{"formula": "TiSi2", "sg": "Cmcm", "case": "C49 structure, axes a < c < b, uniaxial tension along [010], other stresses relaxed", "xc": "DFT-r2SCAN", "smallest titanium–silicon separation at maximum stress between atoms that were neighbours at zero strain [angstrom]": 2.68, "longest Ti-Si distance at maximum stress among pairs that are neighbours in the undeformed lattice [angstrom]": 3.31, "d_min(Si–Si) at peak stress (neighbor pairs of the unstrained lattice) [angstrom]": 2.43, "d_max(Si–Si) at peak stress over the neighbour pairs of the undeformed lattice [angstrom]": 2.43}